{"formula": "In2Si2O7", "sg": "Fd-3m, cubic", "case": "Zn replacing In (ZnIn), 1 in 8", "xc": "r²SCAN+rVV10", "total spin moment per cell [Bohr magnetons]": 1, "largest atomic spin magnetic moment [Bohr magnetons]": 0.099}
{"formula": "ilmenite CdSnO3", "sg": "R-3, rhombohedral", "case": "Be replacing Sn (BeSn), 1 in 8", "xc": "PBEsol+SOC", "total spin moment per cell [Bohr magnetons]": 1.998, "largest atomic spin magnetic moment [Bohr magnetons]": 0.405, "magnitude of the largest atomic orbital magnetic moment [Bohr magnetons]": 0.002}